We ran hybrid DFT (HSE06) on ordered Sn0.25Ge0.75Te [R3m] and found that its calculated least direct gap is 0.22 eV.
When Ga3ZnCu3 [R3m] is calculated with DFT (r2SCAN), the volume is 14 Å³ per atom.